First-principles data

Compound	Symmetry	Case	Functional	Result
La3Au4Zn2	Amm2	-	DFT (r2SCAN)	La-5d N(E_F) per eV per La atom 1.06; La-4f N(E_F) per eV per La atom 0.14; Au-5d N(E_F) per eV per Au atom 0.055; Zn-3d N(E_F) per eV per Zn atom 0.006
EuZrS3	Pnma	-	DFT (r2SCAN)	ε′(633 nm) 7.8; imaginary part of the dielectric function at 633 nm 1.8
K2CdF4	Pbam	-	DFT (r2SCAN)	r2SCAN gap without SOC 4.86 eV
Ti2MoPd	Fm-3m	-	DFT (r2SCAN)	interband imaginary permittivity ε″ at 0.5 eV 78; interband imaginary permittivity ε″ at 0.75 eV 68; interband imaginary permittivity ε″ at 1 eV 65; interband imaginary permittivity ε″ at 1.25 eV 47; interband imaginary permittivity ε″ at 1.5 eV 40; interband imaginary permittivity ε″ at 2 eV 25
Mg5Rh6Te	Cmmm	-	DFT (r2SCAN)	per-atom electron population of the occupied Rh(4d) states 8.8; Rh 4d-band center vs. E_F (occupied states) -2.25 eV; per-atom electron population of the occupied Te(5s) states 1.6; Te 5s-band center vs. E_F (occupied states) -13.56 eV; per-atom electron population of the occupied Te(5p) states 4.0; Te 5p-band center vs. E_F (occupied states) -5.98 eV
C8H3BrO4Zn	P2_1/c	-	r2SCAN+rVV10	per-atom electron population of the occupied O(2p) states 4.8; DOS-weighted average of E − E_VBM over occupied O 2p states -3.51 eV; per-atom electron population of the occupied Br(4p) states 5.0; DOS-weighted average of E − E_VBM over occupied Br 4p states -1.91 eV
CaCu3Ga2Ru2O12	Pn-3	99Ru Mössbauer spectrum	DFT (r2SCAN)	Ru Mössbauer isomer shift with respect to ruthenium metal -0.01 mm/s; nuclear quadrupole coupling constant of ruthenium -0.02 mm/s; principal EFG component V_zz at the Ru site -0.22 ×10²¹ V/m²; electric field gradient asymmetry η at the ruthenium nucleus 0.00
YCoSiN	P4/nmm	-	DFT (r2SCAN)	interband imaginary permittivity ε″ at 3 eV 7.7; interband imaginary permittivity ε″ at 5 eV 7.4
Ni3CuZn4	I4/mmm	-	DFT (r2SCAN)	interband imaginary permittivity ε″ at 0.5 eV 37; interband imaginary permittivity ε″ at 0.75 eV 27; interband imaginary permittivity ε″ at 1 eV 20; interband imaginary permittivity ε″ at 1.25 eV 18; interband imaginary permittivity ε″ at 1.5 eV 17; interband imaginary permittivity ε″ at 2 eV 11
Ba2AgSn6	P-3m1	-	DFT (r2SCAN)	plasma energy ħω_p 4.25 eV; Fermi velocity v_F (rms) 7.13 ×10⁵ m/s; product of resistivity and mean free path 21.3 ×10⁻¹⁶ Ω m²; minimum plasma frequency 2.80 eV; maximum plasma frequency 4.81 eV; resistivity scaling figure of merit ρλ for the best axis 16.7 ×10⁻¹⁶ Ω m²
Y2MnO2Se2	C2/m	-	DFT (r2SCAN)	per-atom electron population of the occupied Se(4p) states 4.9; DOS-weighted average of E − E_VBM over occupied Se 4p states -2.81 eV
Li4LaCu3F12	Im-3	-	r2SCAN+U	bare Drude plasma energy 0.15 eV; energy of the lowest-lying plasmon 22.53 eV; interband absorption edge 7.65 eV; solar absorptance of an opaque sample 94 %; visible transmittance T_vis at a film thickness of 10 nm 99 %; interband ε_2 averaged over 800–2500 nm 0.00
Nb6PdAu	Cmmm	-	DFT (r2SCAN)	Nb-4d N(E_F) per eV per Nb atom 0.93; Pd-4d N(E_F) per eV per Pd atom 0.50; Au-5d N(E_F) per eV per Au atom 0.20
TaW7	R-3m	-	DFT (r2SCAN)	Ta-5d N(E_F) per eV per Ta atom 0.30; W-5d N(E_F) per eV per W atom 0.27
ZrTi3Nb3	P2_1/m	-	DFT (r2SCAN)	NN Nb–Nb separation 2.67 Å; shortest Ti–Nb distance 2.70 Å; shortest Zr–Nb distance 2.88 Å
Y2Pt5Cu5	Pmmm	-	DFT (r2SCAN)	volume-specific absorption cross-section σ_abs/V of a small sphere in H₂O (400–700 nm) 15 μm²/μm³; volume-specific absorption cross-section σ_abs/V of a small sphere in H₂O (700–1350 nm) 4.4 μm²/μm³